When a neutral hydrogen-site vacancy (VH) in Rb2PdH6 (Fm-3m) (36-atom cell) is calculated with r2SCAN meta-GGA, the average outward displacement of the defect's nearest neighbors is 0.018 Å and the largest displacement of a host atom is 0.046 Å.

When a neutral arsenic-site vacancy (VAs) in Sc8SiAs3Te4 (R-3m) (32-atom cell) is calculated with r2SCAN meta-GGA, the average outward displacement of the defect's nearest neighbors is 0.041 Å and the largest displacement of a host atom is 0.061 Å.

We ran r2SCAN meta-GGA on a neutral tungsten-on-niobium antisite (WNb) in TiNbWRu (Pmmm) (32-atom cell) and found that its average outward displacement of the defect's nearest neighbors is -0.023 Å and its largest displacement of a host atom is 0.029 Å.

When a neutral gallium-on-copper antisite (GaCu) in 2H-CuGaO2 (P63/mmc) (32-atom cell) is calculated with r2SCAN meta-GGA, the average outward displacement of the defect's nearest neighbors is 0.083 Å and the largest displacement of a host atom is 0.088 Å.

We ran r2SCAN meta-GGA on a neutral magnesium-site vacancy (VMg) in MgPb2S2Se (I4/mmm) (30-atom cell) and found that its average outward displacement of the defect's nearest neighbors is 0.319 Å and its largest displacement of a host atom is 0.638 Å.

We ran r2SCAN meta-GGA on a neutral boron-site vacancy (VB) in SrB2MnO6 (R-3) (40-atom cell) (remark: doubtful) and found that its average outward displacement of the defect's nearest neighbors is 0.132 Å and its largest displacement of a host atom is 0.245 Å.

When a neutral silver-on-iridium antisite (AgIr) in IrAg2Zn5 (C2/m) (32-atom cell) is calculated with r2SCAN meta-GGA, the average outward displacement of the defect's nearest neighbors is 0.066 Å and the largest displacement of a host atom is 0.087 Å.

When a neutral oxygen-site vacancy (VO) (3-fold site) in MgCoCuO4 (Imma) (28-atom cell) is calculated with r2SCAN meta-GGA (remark: doubtful), the average outward displacement of the defect's nearest neighbors is 0.389 Å and the largest displacement of a host atom is 1.024 Å.

When a neutral oxygen-site vacancy (VO) (site 1 of 4) in FePO4 (P-1) (36-atom cell) is calculated with r2SCAN meta-GGA, the average outward displacement of the defect's nearest neighbors is -0.327 Å and the largest displacement of a host atom is 0.390 Å.

We ran r2SCAN meta-GGA on a neutral zirconium-site vacancy (VZr) in Y2ZrN3 (I4/mmm) (30-atom cell) and found that its average outward displacement of the defect's nearest neighbors is 0.257 Å and its largest displacement of a host atom is 0.287 Å.

We ran r2SCAN meta-GGA on a neutral yttrium-on-palladium antisite (YPd) (site 4 of 4) in Y2TaPd9 (P4/mmm) (24-atom cell) and found that its average outward displacement of the defect's nearest neighbors is 0.086 Å and its largest displacement of a host atom is 0.241 Å.

When a neutral silicon-site vacancy (VSi) in La4Si3 (I-43d) (28-atom cell) is calculated with r2SCAN meta-GGA, the average outward displacement of the defect's nearest neighbors is 0.079 Å and the largest displacement of a host atom is 0.133 Å.

We ran r2SCAN meta-GGA on a neutral yttrium-on-calcium antisite (YCa) (next to 10 Ca and 2 Y) in Ca8Y (I4/mmm) (27-atom cell) and found that its average outward displacement of the defect's nearest neighbors is -0.041 Å and its largest displacement of a host atom is 0.081 Å.

When a neutral Ca vacancy in CaCuF6 (R-3) (32-atom cell) is calculated with r2SCAN meta-GGA, the average outward displacement of the defect's nearest neighbors is 0.079 Å and the largest displacement of a host atom is 0.135 Å.

When a neutral nickel-site vacancy (VNi) in CoNi2Zn (I4/mmm) (32-atom cell) is calculated with DFT (PBEsol), the average outward displacement of the defect's nearest neighbors is -0.022 Å and the largest displacement of a host atom is 0.072 Å.

When a neutral Ti vacancy (site 1 of 2) in HfTi3Si4 (Pmc21) (32-atom cell) is calculated with r2SCAN meta-GGA, the average outward displacement of the defect's nearest neighbors is -0.056 Å and the largest displacement of a host atom is 0.117 Å.

We ran r2SCAN meta-GGA on a neutral aluminum-on-gallium antisite (AlGa) (site 1 of 5) in Ga5AlAsSb5 (Pm) (24-atom cell) and found that its average outward displacement of the defect's nearest neighbors is 0.006 Å and its largest displacement of a host atom is 0.014 Å.

We ran r2SCAN meta-GGA on a neutral arsenic-on-phosphorus antisite (AsP) (site 3 of 4) in InGa3P2As2 (R3m) (48-atom cell) and found that its average outward displacement of the defect's nearest neighbors is 0.061 Å and its largest displacement of a host atom is 0.062 Å.

When a neutral selenium-site vacancy (VSe) (next to 6 In) in In5GaTe4Se2 (P3m1) (36-atom cell) is calculated with r2SCAN meta-GGA, the average outward displacement of the defect's nearest neighbors is -0.388 Å and the largest displacement of a host atom is 1.058 Å.

When a neutral Tl vacancy (4-fold site) in Tl2CuAsO4 (P21) (32-atom cell) is calculated with DFT (PBEsol), the average outward displacement of the defect's nearest neighbors is 0.118 Å and the largest displacement of a host atom is 0.218 Å.

When a neutral sulfur-site vacancy (VS) (site 1 of 2) in Zn7S3Te4 (Imm2) (28-atom cell) is calculated with HSE06 hybrid DFT, the average outward displacement of the defect's nearest neighbors is -0.090 Å and the largest displacement of a host atom is 0.787 Å.

When a neutral Sb vacancy in RbAlSbH (R3m) (32-atom cell) is calculated with r2SCAN meta-GGA, the average outward displacement of the defect's nearest neighbors is -0.127 Å and the largest displacement of a host atom is 0.145 Å.

We ran r2SCAN meta-GGA on a neutral iridium-site vacancy (VIr) in Mg4IrRh3 (R-3m) (32-atom cell) and found that its average outward displacement of the defect's nearest neighbors is -0.012 Å and its largest displacement of a host atom is 0.034 Å.

When a neutral Cu vacancy (site 2 of 2) in Cu2GeSe3 (P31m) (36-atom cell) is calculated with r2SCAN meta-GGA, the average outward displacement of the defect's nearest neighbors is -0.102 Å and the largest displacement of a host atom is 0.143 Å.

When a neutral aluminum-site vacancy (VAl) (site 2 of 5) in In3Al5PAs7 (Pm) (32-atom cell) is calculated with r2SCAN meta-GGA, the average outward displacement of the defect's nearest neighbors is -0.046 Å and the largest displacement of a host atom is 0.465 Å.

When a neutral As vacancy (site 4 of 5) in GaAl5As5Sb (Pm) (48-atom cell) is calculated with r2SCAN meta-GGA, the average outward displacement of the defect's nearest neighbors is -0.172 Å and the largest displacement of a host atom is 0.468 Å.

When a neutral La vacancy (next to 1 La, 12 Ni and 3 Y) in La3YNi8 (Cm) (36-atom cell) is calculated with r2SCAN meta-GGA, the average outward displacement of the defect's nearest neighbors is -0.110 Å and the largest displacement of a host atom is 0.747 Å.

We ran r2SCAN meta-GGA on a neutral indium-site vacancy (VIn) (site 1 of 5) in In5GaAs4Sb2 (Pmm2) (24-atom cell) and found that its average outward displacement of the defect's nearest neighbors is -0.158 Å and its largest displacement of a host atom is 0.243 Å.

We ran r2SCAN meta-GGA on a neutral selenium-site vacancy (VSe) (next to 1 Pb and 5 Sn) in PbSn4Se5 (C2/m) (30-atom cell) and found that its average outward displacement of the defect's nearest neighbors is -0.176 Å and its largest displacement of a host atom is 0.510 Å.

We ran r2SCAN meta-GGA on a neutral scandium-site vacancy (VSc) in ScMnPt2 (P4/mmm) (32-atom cell) and found that its average outward displacement of the defect's nearest neighbors is -0.056 Å and its largest displacement of a host atom is 0.169 Å.

We ran r2SCAN meta-GGA on a neutral La-on-Rh antisite (site 2 of 3) in La2Rh4AuAs3 (P-4m2) (30-atom cell) and found that its average outward displacement of the defect's nearest neighbors is 0.329 Å and its largest displacement of a host atom is 0.449 Å.

When a neutral Ti vacancy in TiIrSi (Pnma) (24-atom cell) is calculated with r2SCAN meta-GGA, the average outward displacement of the defect's nearest neighbors is -0.038 Å and the largest displacement of a host atom is 0.223 Å.